DFT results

Within transition-state theory with Eckart tunneling on PBE0-D3(BJ)//ωB97X-D3(BJ), the homogeneous gas reaction in which Si(OCH3)4 and BH3 swap ligands to yield SiH(OCH3)3 and BH2OCH3 (remark: not checked against measurements; overstated, as the saddle lies below the reactants) is found to have a log₁₀ of the second-order rate constant (cm³ molecule⁻¹ s⁻¹) in the infinite-pressure limit at 100 °C of -14.3, a log₁₀ of the second-order rate constant (cm³ molecule⁻¹ s⁻¹) in the infinite-pressure limit at 200 °C of -14.2, a log₁₀ of the second-order rate constant (cm³ molecule⁻¹ s⁻¹) in the infinite-pressure limit at 300 °C of -14.1 and a log₁₀ of the second-order rate constant (cm³ molecule⁻¹ s⁻¹) in the infinite-pressure limit at 400 °C of -14.0. the reaction Ru(CH2CHCHCH2)(PhEt)(g) + 12 O2(g) → Ru(s) + 12 CO2(g) + 8 H2(g) (PhEt: ethylbenzene) was studied in CCSD(T) with measured sublimation enthalpies, where its reaction enthalpy at 298 K equals -51.19 eV. Within B2GP-PLYP-D3(BJ)//ωB97X-D3(BJ), the gas-phase dissociation SbH2Ph → SbHPh + H (remark: not checked against measurements) is found to have a 0 K bond dissociation energy of 2.66 eV. Within ωB97M-V/SMD//B3LYP-D4, the second transition state in the aqueous oxidation of the Si-Si bond of Si(SiH3)F2-SiH3 (a cluster model of silicon) by ClO⁻ (3 further explicit waters, etchant at 1 mol/L, multistep oxidation; at this point: Si-O forms, Si-Si breaks and O-Cl breaks) is found to have a Si-Si WBO (bond to leaving group) of 0.72, a central Si atomic charge (IAO) of 1.24 e and a leaving Si atom charge (IAO) of 0.34 e. the reaction ZrCpCl2* → ZrCpCl* + Cl* on Si-terminated ZrSi2(021) (axes c < a < b) was studied in r2SCAN+rVV10//rev-vdW-DF2 (remark: the same calculation in rev-vdW-DF2 missed its lab check), where its Ea from the adsorbed reactant equals 0.90 eV. An Al atom (bonded to 4 O at 1.69 to 1.85 Å; 1.8 Å into the amorphous Al2O3 from the interface) in a stack of Al2O3 on In-terminated InAs(001) was studied in PBEsol ΔSCF on HSE06 geometries (remark: atoms' shifts narrowly missed their lab check; one small model of the interface; the frozen core made Al's shifts 12% off in test molecules), where its Al 2p CLS vs. mean BE inside a-Al2O3 equals -0.20 eV, its Al 2p BE shift due to initial-state effects, relative to the average BE inside the a-Al2O3 layer equals -0.02 eV and its Al 2p binding-energy shift due to final-state effects (reference: average line inside the amorphous Al2O3 film) equals -0.18 eV. OH(ads) on Mo(111) (1.2 nm² cell) was studied in rev-vdW-DF2, where its mean energy of formation per adsorbate from H2O(g) and H2(g) at 0.8 per nm² equals -1.27 eV, its mean energy of formation per adsorbate from H2O(g) and H2(g) at 3.3 per nm² equals -1.41 eV, its mean energy of formation per adsorbate from H2O(g) and H2(g) at 5.8 per nm² equals -1.38 eV, its mean energy of formation per adsorbate from H2O(g) and H2(g) at 7.5 per nm² equals -1.39 eV, its mean energy of formation per adsorbate from H2O(g) and H2(g) at 9.2 per nm² equals -1.33 eV and its mean energy of formation per adsorbate from H2O(g) and H2(g) at 11.6 per nm² equals -1.18 eV. hydrolytic cleavage of the tin–oxygen bond of the SnO2 model compound Sn(OH)3-OSn(OH)3 by H2O in an aqueous medium (3 further explicit waters, in pure water, hydrolysis) was studied in LC-ωPBE-D3(BJ)/SMD//B3LYP-D4 (remark: this method missed its lab check; the metal has fewer neighbors than in many solids, so may react far more easily than its film; the metal may hold too few waters; ωB97M-V's barriers on metals are below measured ones; forms with a further bridge, which can be much lower, were left out), where its free energy of activation ΔG_act (25 °C, max. rise from reactants or any prior minimum) equals 44.8 kJ mol⁻¹ and its decadic logarithm of the Eyring–Polanyi rate per bond in s⁻¹ at 25 °C in neat water equals 4.9. Within r2SCAN + T-matrix and Boltzmann transport, an interstitial Fe atom in bixbyite In2O3 (charge +2, 4 unpaired electrons, no free-carrier scattering, 1e20 defects/cm³) (remark: this method missed its lab check on dopants that give free carriers; the defect's scattering is probably a little low; leaves out scattering by the defect's spin or reorientation; may not be converged in the phonon mesh; rough, as an atom is too loosely held to be harmonic) is found to have a phonon thermal conductivity at 300 K including only the defect's force-constant perturbation and not its mass of 8.16 W/(m·K). Within transition-state theory with Eckart tunneling on ωB97M-V//ωB97X-D3(BJ), the gas-phase reaction WCl5 + Si(NH2)(OSiH3)3 → W(NH2)Cl4 + SiCl(OSiH3)3 (second reactant: a molecular model of an amino group on oxide; surface modeled: silicon oxynitride) (remark: not checked against measurements; overstated, as the saddle lies below the reactants; strong spin-orbit coupling is left out) is found to have a log₁₀ of the second-order rate constant (cm³ molecule⁻¹ s⁻¹) in the infinite-pressure limit at 100 °C of -16.5, a log₁₀ of the second-order rate constant (cm³ molecule⁻¹ s⁻¹) in the infinite-pressure limit at 200 °C of -16.6, a log₁₀ of the second-order rate constant (cm³ molecule⁻¹ s⁻¹) in the infinite-pressure limit at 300 °C of -16.6 and a log₁₀ of the second-order rate constant (cm³ molecule⁻¹ s⁻¹) in the infinite-pressure limit at 400 °C of -16.6. the elementary step *BO → *B + *O on the Al-terminated (100) surface of RuAl was studied in RPBE//rev-vdW-DF2, where its Ea from the adsorbed reactant equals 1.94 eV. Within HSE06, polar orthorhombic (Pca21) Hf0.5Zr0.5O2 with Cr on 12.5% of the cation sites and compensating vacancies on 3.12% of the O sites (stress-free, one quasi-random Hf14Zr14Cr4O62 cell, single domain, axis 1 the long one and 3 along the polarization as counted from fluorite) (remark: not checked against measurements) is found to have an elastic modulus C44 of 84 GPa, an elastic modulus C55 of 53 GPa and an elastic modulus C66 of 107 GPa. Within DD-PBE0 on HSE06 geometries, a Cl dopant on a C site in 3C-SiC [F-43m] (3C polytype, charge +2, spin 1/2, about Td symmetry, nucleus: C with 4 Si at 1.87 to 1.89 Å, 3.57 Å from the atom with the most spin, mean of 6 alike) (remark: the cell is far too small for this state) is found to have a ¹³C Fermi contact term a of 18.2 MHz, a dipolar part of the ¹³C hyperfine interaction, (A∥ − A_iso)/2 of -0.04 MHz and an atomic spin population (Voronoi partitioning) of 0.003 electrons. Within LDA on r2SCAN+rVV10 geometries, a freestanding (001)-oriented HfO2 thin film 6 cation layers thick, cut from the ferroelectric orthorhombic Pca2_1 phase (polar axis c, with 2 × (OH⁻ added on the positive face and H⁺ added on the negative face) per 26 Å² cell, faces named by its polarization as cut) (remark: not checked against measurements; the film left that phase as it relaxed, and what it became depends on the search; rough, as the bare film leaves this phase) is found to have a ΔE per surface charge pair added by H2O uptake, vs. the bare slab (negative if favorable) of -2.544 eV. Within RPBE ΔSCF on r2SCAN+rVV10 geometries, a C atom (bonded to 3 H and N; one of 3 alike) of intact adsorbed NMe3 on 0.25 ML O(fcc)/Ir(111)-(2×2) (coverage 0.98 per nm²) (remark: not checked against measurements) is found to have a core-level C 1s binding-energy shift (relative to C bonded to 3 H and N in gaseous NMe3, after adding the adsorbate-free surface's work function) of -0.62 eV. A surface Co atom (bonded to H and 7 Si; 0.6 Å below the adsorbate-free surface's top heavy atom) beside reacted HBr (split into Br (on Co and Si) and H (on Co)) on bare CoSi2(111), ending in a Si-Co-Si trilayer (coverage 0.91 per nm²) was studied in r2SCAN+rVV10 (remark: other products may be lower), where its interatomic distance between bonded Co and H atoms equals 1.58 angstrom, its length of the shortest cobalt–silicon bond equals 2.22 angstrom and its longest Co–Si bond length equals 2.35 angstrom.